First-principles data

When PbSnCs$_{2}$Cl$_{3}$Br$_{3}$ (space group Pm) (external pressure of 1.5 GPa) is calculated with DFT (PBE), the lattice constant a is 7.760 Å, the lattice constant b is 5.950 Å, the lattice constant c is 7.768 Å, the density is 4.343 g/cm³ and the change in volume is -6.859 %. We ran DFT (PBE) on AlInO$_{3}$ (space group R3m) ([0001] axis strained uniaxially by -0.8%) and found that its lattice constant a is 3.284 Å, its lattice constant c is 18.00 Å, its density is 5.622 g/cm³, its mean distance to the nearest neighbour is 1.952 Å, its shortest distance from Al to its first shell of neighbours is 1.890 Å and its longest distance from Al to its first shell of neighbours is 1.900 Å. We ran DFT (PBEsol) on Nb4C3Hf (space group P63/mmc) (-3% biaxial strain in the (0001) plane) and found that its lattice constant a is 3.029 Å, its lattice constant c is 25.88 Å, its density is 9.468 g/cm³, its mean distance to the nearest neighbour is 2.266 Å, its shortest distance from Nb to its first shell of neighbours is 2.127 Å and its longest distance from Nb to its first shell of neighbours is 2.206 Å. When Fe3Co2Ni (space group Cmmm) is calculated with DFT (PBE), the lattice constant a is 3.896 Å, the lattice constant b is 11.70 Å, the lattice constant c is 3.022 Å, the density is 8.299 g/cm³, the mean distance to the nearest neighbour is 2.455 Å and the shortest distance from Ni to its first shell of neighbours is 2.465 Å. When Co2AlSi2 (space group P-3m1) is calculated with DFT (PBE), the lattice constant a is 3.930 Å, the lattice constant c is 4.626 Å, the density is 5.396 g/cm³, the mean distance to the nearest neighbour is 2.290 Å, the shortest distance from Al to its first shell of neighbours is 2.390 Å and the longest distance from Al to its first shell of neighbours is 2.390 Å. When Ti$_{2}$PbCaO$_{6}$ (space group P4mm) (external pressure of 5 GPa) is calculated with DFT (PBE), the lattice constant a is 3.868 Å, the lattice constant c is 8.024 Å, the density is 6.072 g/cm³, the mean distance to the nearest neighbour is 2.010 Å, the shortest distance from Ca to its first shell of neighbours is 2.450 Å and the longest distance from Ca to its first shell of neighbours is 2.450 Å. We ran DFT (PBE) on TiZrN$_{2}$ (space group R$\bar{3}$m) and found that its lattice constant a is 3.137 Å, its lattice constant c is 30.65 Å, its density is 6.375 g/cm³, its mean distance to the nearest neighbour is 2.204 Å, its shortest distance from Zr to its first shell of neighbours is 2.266 Å and its longest distance from Zr to its first shell of neighbours is 2.268 Å. When Sc2GaAlN4 (space group Imm2) is calculated with DFT (PBEsol), the lattice constant a is 4.361 Å, the lattice constant b is 4.370 Å, the lattice constant c is 17.10 Å, the density is 4.946 g/cm³ and the mean distance to the nearest neighbour is 2.083 Å. We ran DFT (PBEsol) on InGaZnO$_{4}$ (IGZO) (space group R3m) ([0001] axis strained uniaxially by -0.5%) and found that its lattice constant a is 3.323 Å, its lattice constant c is 25.67 Å, its density is 6.370 g/cm³, its mean distance to the nearest neighbour is 1.983 Å, its shortest distance from Ga to its first shell of neighbours is 1.919 Å and its longest distance from Ga to its first shell of neighbours is 1.969 Å. Measurements on InGaZnO4 (amorphous) find a density of 5.9 g/cm³ (film, X-ray reflectivity). When Pt3Cd3In2 (space group Pmm2) is calculated with DFT (PBE), the lattice constant a is 4.840 Å, the lattice constant b is 6.136 Å, the lattice constant c is 5.104 Å, the density is 12.62 g/cm³, the mean distance to the nearest neighbour is 2.855 Å and the shortest distance from Cd to its first shell of neighbours is 2.876 Å. We ran DFT (PBE) on VNbTaN$_{3}$ (space group P$\bar{6}$) (biaxially strained by -1.5% in the (0001) plane) and found that its lattice constant a is 5.056 Å, its lattice constant c is 2.862 Å, its density is 9.614 g/cm³, its mean distance to the nearest neighbour is 2.044 Å, its shortest distance from V to its first shell of neighbours is 2.086 Å and its longest distance from V to its first shell of neighbours is 2.086 Å. When NiFe$_{3}$B$_{4}$ (space group Pm) (biaxially strained by +1.6% in the (010) plane) is calculated with DFT (PBE), the lattice constant a is 4.057 Å, the lattice constant b is 2.914 Å, the lattice constant c is 5.501 Å, the density is 6.880 g/cm³, the mean distance to the nearest neighbour is 1.960 Å and the shortest distance from Fe to its first shell of neighbours is 2.118 Å. When Al$_{2}$PAs (space group Cm) (external pressure of 1.5 GPa) is calculated with DFT (PBEsol), the lattice constant a is 13.00 Å, the lattice constant b is 3.924 Å, the lattice constant c is 6.789 Å, the density is 3.114 g/cm³, the mean distance to the nearest neighbour is 2.380 Å and the shortest distance from As to its first shell of neighbours is 2.431 Å. We ran DFT (PBEsol) on NiPdGeSi (space group Pm) ([100] axis strained uniaxially by +2.4%) and found that its lattice constant a is 5.590 Å, its lattice constant b is 3.313 Å, its lattice constant c is 5.961 Å, its density is 7.996 g/cm³, its mean distance to the nearest neighbour is 2.360 Å and its shortest distance from Ge to its first shell of neighbours is 2.396 Å. We ran DFT (PBEsol) on NiCdIn8 (space group C222) and found that its lattice constant a is 6.670 Å, its lattice constant b is 11.09 Å, its lattice constant c is 6.434 Å, its density is 7.604 g/cm³ and its mean distance to the nearest neighbour is 2.683 Å. We ran r2SCAN meta-GGA on Al$_{6}$TaTi (space group Cmmm) and found that its lattice constant a is 5.407 Å, its lattice constant b is 8.551 Å, its lattice constant c is 5.409 Å, its density is 5.188 g/cm³, its mean distance to the nearest neighbour is 2.700 Å and its shortest distance from Ti to its first shell of neighbours is 2.703 Å.